{"formula": "Sn₂CO₆", "sg": "C222, no. 21", "case": "under 3 GPa pressure", "xc": "DFT-PBE", "effective mass of electrons [m_0]": 0.41}
{"formula": "AlP", "sg": "R-3m", "case": "at 12 GPa", "xc": "DFT (LDA)", "remark": "doubtful: the gap is so narrow that the bands may be inverted", "effective mass of electrons [m_0]": 0.17}
{"formula": "GeTiO4", "sg": "P-421m", "case": "+1.6% biaxial strain in the (001) plane", "xc": "GLLB-SC", "remark": "doubtful: the differences between the cells may be largely numerical noise or rounding", "effective mass of electrons [m_0]": 2.01}
{"formula": "Ga4Se3S", "sg": "P3m1", "case": "+2% biaxial strain in the (0001) plane, other dimensions held", "xc": "PBE+D3(BJ)", "effective mass of electrons [m_0]": 0.12}
{"formula": "BaSnN₂C₂S₂Cl₂", "sg": "Pm, no. 6", "case": "biaxially strained by +0.8% in the (001) plane", "xc": "DFT-PBEsol", "effective mass of electrons [m_0]": 0.86}
{"formula": "Ta₃VO₁₀", "sg": "Pm, no. 6", "xc": "DFT-PBE", "remark": "doubtful", "effective mass of electrons [m_0]": 1.53}
{"formula": "Zr₂TiSiO₈", "sg": "Cmmm, no. 65", "case": "-1% uniaxial strain parallel to [100]", "xc": "DFT-PBEsol", "effective mass of electrons [m_0]": 1.47}
{"formula": "Cs2AgInCl6 double perovskite", "sg": "Fm-3m", "case": "-2% uniaxial strain along [111]", "xc": "DFT-PBEsol", "effective mass of electrons [m_0]": 0.26}
{"formula": "cubic CsSnBr₃", "sg": "Pm3̄m, no. 221", "xc": "LAK", "effective mass of electrons [m_0]": 0.17}
{"formula": "MgTaNbO₆", "sg": "P4̄2₁m, no. 113", "case": "biaxially strained by -3% in the (100) plane", "xc": "DFT-r2SCAN", "effective mass of electrons [m_0]": 1.42}
{"formula": "WSSe", "sg": "P6̄m2, no. 187", "xc": "DFT (LDA)", "remark": "doubtful", "effective mass of electrons [m_0]": 0.46}
{"formula": "HgCd₃S₂Se₂", "sg": "P3m1, no. 156", "case": "biaxially strained by +2% in the (0001) plane", "xc": "DFT-PBEsol", "remark": "doubtful: the gap is so narrow that the bands may be inverted", "effective mass of electrons [m_0]": 0.03}
{"formula": "P-AuBr", "case": "biaxially strained by +2.4% in the (001) plane", "xc": "r²SCAN+D3(BJ)", "effective mass of electrons [m_0]": 0.89}
{"formula": "InGa₃Al₂P₆", "sg": "Pm, no. 6", "case": "+0.5% uniaxial strain parallel to [010]", "xc": "DFT-PBE", "remark": "doubtful", "effective mass of electrons [m_0]": 0.21}
{"formula": "YTaO₄", "sg": "P4̄m2, no. 115", "xc": "DFT-PBE", "remark": "doubtful", "effective mass of electrons [m_0]": 0.70}
{"formula": "Bi₂Al₄O₉", "sg": "Pbam, no. 55", "xc": "DFT-r2SCAN", "effective mass of electrons [m_0]": 0.58}
{"formula": "InGa₃Al₂N₆", "sg": "P4̄m2, no. 115", "xc": "revPBE+D3", "effective mass of electrons [m_0]": 0.19}
{"formula": "ZrSiC₂", "sg": "P6₃mc, no. 186", "xc": "DFT-r2SCAN", "effective mass of electrons [m_0]": 0.51}
{"formula": "Al2NP", "sg": "P-6m2", "xc": "DFT-r2SCAN", "remark": "doubtful: the gap is so narrow that the bands may be inverted", "effective mass of electrons [m_0]": 0.06}
{"formula": "Mo₂SeS₃", "case": "2D sheet, uniaxial strain εxx = +1.2%, x ∥ shortest lattice vector", "xc": "DFT (LDA)", "effective mass of electrons [m_0]": 0.48}
{"formula": "Mo₄SeTe₇", "sg": "P3m1, no. 156", "case": "+1.5% (0001) biaxial strain, out-of-plane dimension fixed", "xc": "rev-vdW-DF2", "remark": "doubtful: the gap is so narrow that the bands may be inverted", "effective mass of electrons [m_0]": 0.76}
{"formula": "GeSi₂O₆", "sg": "C2, no. 5", "xc": "mBJ", "effective mass of electrons [m_0]": 0.64}
{"formula": "LiAlS₂", "sg": "R3m, no. 160", "xc": "optB88-vdW", "effective mass of electrons [m_0]": 0.26}
{"formula": "HgZnS₂", "sg": "P3m1, no. 156", "xc": "PBE+D3(BJ)", "effective mass of electrons [m_0]": 0.07}